DFT results

DFT (r2SCAN) gives W₄ZrB₅ (Cmcm) a magnetization M of 0.0 μB/atom.